First-principles data

Within non-SCC DFTB (tight binding), 4H-silicon carbide (P63mc, no. 186) (shear strain of +1.5% between the [0001] and [1-100] directions) is found to have a wavenumber of the lowest-lying optical phonon at the Brillouin zone centre (negative if imaginary) of 202.5 1/cm.

ordered VGe0.5Si1.5 (Amm2, no. 38) was studied in PET-MAD-S 1.6 (machine-learned potential), where its wavenumber of the lowest-lying optical phonon at the Brillouin zone centre (negative if imaginary) equals 182.7 1/cm.

NaYRuH6 (F-43m) was studied in r²SCAN, where its wavenumber of the lowest-lying optical phonon at the Brillouin zone centre (negative if imaginary) equals 169.4 1/cm, its mean clamped-ion dielectric constant equals 4.897, its zero-frequency electronic refractive index (directional average) equals 2.213 and its signed birefringence (n_ε − n_ω) equals 0.000.

Within MACE-MPA-0 (machine-learned potential), chalcopyrite zinc tin arsenide (under 2 GPa) is found to have a wavenumber of the lowest-lying optical phonon at the Brillouin zone centre (negative if imaginary) of 62.67 1/cm.